First-principles data

Crystal  Symmetry  Functional  Remark  Result
Mn₂Pd₅Au₅  C2/m, #12  r2SCAN  -  elastic stiffness C44 68.6 GPa; elastic stiffness C55 62.9 GPa; elastic stiffness C66 68.6 GPa; elastic stiffness C15 -0.2 GPa; elastic stiffness C25 -1.6 GPa; elastic stiffness C35 -1.1 GPa
C₂H₁₄B₂N₂  P2₁/c, #14  r2SCAN+rVV10  -  elastic stiffness C44 3.1 GPa; elastic stiffness C55 4.8 GPa; elastic stiffness C66 8.6 GPa; elastic stiffness C15 2.5 GPa; elastic stiffness C25 2.5 GPa; elastic stiffness C35 0.4 GPa
Ta3AuC2  P63/mmc  r2SCAN  -  elastic stiffness C11 414 GPa; elastic stiffness C12 134 GPa; elastic stiffness C13 200 GPa; elastic stiffness C33 380 GPa; elastic stiffness C44 109 GPa
K₃FeSe₃  P2₁/c, #14  r2SCAN+rVV10  -  elastic stiffness C46 -2.4 GPa
Ag₂Sn₃Se₄  C2/m, #12  r2SCAN+rVV10  -  elastic stiffness C44 17.0 GPa; elastic stiffness C55 22.6 GPa; elastic stiffness C66 45.9 GPa; elastic stiffness C15 7.6 GPa; elastic stiffness C25 8.3 GPa; elastic stiffness C35 4.3 GPa
CrMo₂S₄  C2/c, #15  r2SCAN  -  elastic stiffness C46 16.1 GPa
Sr₃OTe₂  C2/c, #15  r2SCAN+rVV10  -  elastic stiffness C46 0.5 GPa
C₁₀H₈Br₂CdCl₂N₂  P2₁/c, #14  r2SCAN+rVV10  -  elastic stiffness C11 27.7 GPa; elastic stiffness C12 7.5 GPa; elastic stiffness C13 10.5 GPa; elastic stiffness C22 36.5 GPa; elastic stiffness C23 17.8 GPa; elastic stiffness C33 19.0 GPa
C₅H₁₁IN₂OS  P-1, #2  r2SCAN+rVV10  -  elastic stiffness C45 -0.7 GPa; elastic stiffness C46 2.0 GPa; elastic stiffness C56 0.6 GPa
PdAg₄Au₇  P-1, #2  r2SCAN  -  elastic stiffness C11 186 GPa; elastic stiffness C12 120 GPa; elastic stiffness C13 111 GPa; elastic stiffness C22 181 GPa; elastic stiffness C23 110 GPa; elastic stiffness C33 198 GPa
CaMgZnF₆  P-31c, #163  r2SCAN  -  elastic stiffness C11 139 GPa; elastic stiffness C12 68.4 GPa; elastic stiffness C13 63.8 GPa; elastic stiffness C33 94.2 GPa; elastic stiffness C44 48.4 GPa; elastic stiffness C15 12.1 GPa
BSeS  P-1, #2  r2SCAN+rVV10  -  elastic stiffness C24 2.3 GPa; elastic stiffness C25 1.3 GPa; elastic stiffness C26 1.8 GPa; elastic stiffness C34 3.3 GPa; elastic stiffness C35 -33.0 GPa; elastic stiffness C36 -0.3 GPa
LaY₂Sn  Cmcm, #63  r2SCAN  -  elastic stiffness C44 26.1 GPa; elastic stiffness C55 41.5 GPa; elastic stiffness C66 25.3 GPa
C₁₃H₁₄Co  Pc, #7  r2SCAN+rVV10  -  elastic stiffness C11 23.1 GPa; elastic stiffness C12 5.3 GPa; elastic stiffness C13 7.7 GPa; elastic stiffness C22 31.0 GPa; elastic stiffness C23 8.4 GPa; elastic stiffness C33 23.2 GPa
Ba₃Cu₄Sb₄  C2/m, #12  r2SCAN+rVV10  -  elastic stiffness C46 -0.2 GPa
Ba₂Sr₆PdPt  Fm-3m, #225  r2SCAN  -  elastic stiffness C11 37.6 GPa; elastic stiffness C12 11.3 GPa; elastic stiffness C44 10.1 GPa
BaW₂TeO₉  P2₁, #4  r2SCAN  -  elastic stiffness C46 -2.9 GPa
C₈H₁₄O₈  P-1, #2  r2SCAN+rVV10  -  elastic stiffness C24 -0.6 GPa; elastic stiffness C25 3.0 GPa; elastic stiffness C26 -6.9 GPa; elastic stiffness C34 -0.9 GPa; elastic stiffness C35 0.8 GPa; elastic stiffness C36 -0.8 GPa
ordered In₄.₅Ga₀.₅Bi  P4/mmm, #123  r2SCAN  -  elastic stiffness C11 43.5 GPa; elastic stiffness C12 41.8 GPa; elastic stiffness C13 37.8 GPa; elastic stiffness C33 49.8 GPa; elastic stiffness C44 8.1 GPa; elastic stiffness C66 7.0 GPa
FeBr₂  C2/m, #12  r2SCAN+U+rVV10  elastically unstable  elastic stiffness C46 -5.0 GPa
La4YSe5  I4/m  r2SCAN+rVV10  -  elastic stiffness C11 168 GPa; elastic stiffness C12 45.8 GPa; elastic stiffness C13 20.4 GPa; elastic stiffness C33 190 GPa; elastic stiffness C44 16.8 GPa; elastic stiffness C66 41.4 GPa
BaAu₂Ga₆  P4/mmm, #123  r2SCAN  -  elastic stiffness C11 106 GPa; elastic stiffness C12 35.2 GPa; elastic stiffness C13 51.4 GPa; elastic stiffness C33 114 GPa; elastic stiffness C44 36.0 GPa; elastic stiffness C66 10.2 GPa
Na8CeSi6O18  R-3m  r2SCAN  -  elastic stiffness C11 158 GPa; elastic stiffness C12 72.4 GPa; elastic stiffness C13 58.5 GPa; elastic stiffness C33 148 GPa; elastic stiffness C44 39.1 GPa; elastic stiffness C14 1.6 GPa
Ca2TaMoO6  P21/c  r2SCAN+U  -  elastic stiffness C46 -6.7 GPa